Computed values

At the rev-vdW-DF2//r2SCAN+rVV10 level, MoCl5 adsorbed on a full inhibitor layer of (dimethylamino)trimethylsilane (bound by SiMe3(NMe2) → SiC5H14N* + ½ H2; 2.0 per nm²), less one molecule per cell, on pristine Cu(100) (1.01 nm² periodic slab model) (remark: not checked against measurements) shows a molecular adsorption energy (negative if bound) of -3.43 eV. According to optB88-vdW//r2SCAN+rVV10, bis(ethylcyclopentadienyl)ruthenium adsorbed on a full inhibitor layer of CF3C2H4SH (bound by CF3C2H4SH → C3H4SF3* + ½ H2; 5.6 per nm²), less one molecule per cell, on pristine (100) surface of TiN (1.78 nm² periodic slab model) (remark: not checked against measurements) has a molecular adsorption energy (negative if bound) of -0.95 eV. According to r2SCAN+rVV10, MoCl5 adsorbed on a full inhibitor layer of (dimethylamino)trimethylsilane (bound by SiMe3(NMe2) + F* → C2H6N* + SiC3H9F; 2.5 per nm²) on a-HfO2 with 6.7 F/nm² (1.19 nm² periodic slab model) (remark: not checked against measurements; one patch of a glass that a learned potential made; the slab has a lower form) has a molecular adsorption energy (negative if bound) of -0.96 eV. At the optB88-vdW//r2SCAN+rVV10 level, tricarbonyl(trimethylenemethane)ruthenium adsorbed on a full inhibitor layer of aniline (bound by aniline → C6H6N* + ½ H2; 3.5 per nm²) on (110)-oriented W with a (2×1) superstructure of O in threefold hollows (one O per two surface W atoms) (1.70 nm² periodic slab model) (remark: not checked against measurements) shows a molecular adsorption energy (negative if bound) of -0.55 eV. According to optB88-vdW//r2SCAN+rVV10, (cyclopentadienyl)indium adsorbed on a full inhibitor layer of (dimethylamino)trimethylsilane (bound by SiMe3(NMe2) + H* → SiC3H9* + C2H7N; 2.7 per nm²) on amorphous Al2O3 with 7.2 OH per nm² (1.11 nm² cell) (remark: not checked against measurements; one patch of a glass that a learned potential made; the slab has a lower form) has a molecular adsorption energy (negative if bound) of -0.73 eV. According to optB88-vdW//r2SCAN+rVV10, bis(ethylcyclopentadienyl)ruthenium adsorbed on a full inhibitor layer of p-toluidine (bound by toluidine → C7H8N* + ½ H2; 1.9 per nm²), less one molecule per cell, on pristine Ru(0001) (1.57 nm² periodic slab model) (remark: not checked against measurements) has a molecular adsorption energy (negative if bound) of -1.93 eV. At the optB88-vdW//r2SCAN+rVV10 level, bis(1-dimethylamino-2-propoxo)copper adsorbed on methyl-terminated amorphous SiO2 with residual OH (2.8 Si-CH3 and 1.4 OH per nm²), a model of SiOCH (1.45 nm² periodic slab model) (remark: not checked against measurements; one patch of a glass that a learned potential made; the slab may have a lower form) shows a molecular adsorption energy (negative if bound) of -1.66 eV.